First-principles data

rock-salt TiN in Fm-3m (+1.5% biaxial strain in the (001) plane, other dimensions held) was studied in DFT (PBEsol), where its average DOS within approximately ±0.2 eV of the Fermi level equals 0.421 states/eV per atom, its average Fermi velocity equals 7.069 10⁵ m/s, its elastic strain energy equals 9.178 meV atom⁻¹ and its mean in-plane normal stress in the tension-positive convention equals 10.48 GPa.

AuAg7 in Pmm2 was studied in MACE-MPA-0 (machine-learned potential), where its average volume per atom equals 18.0 A^3/atom.

HfSiC2 in P3m1 was studied in PET-OMAD-S (machine-learned potential), where its average volume per atom equals 13.0 A^3/atom.

Hf2Mo2CN in Cmmm was studied in DFT (PBEsol), where its average volume per atom equals 13.7 A^3/atom.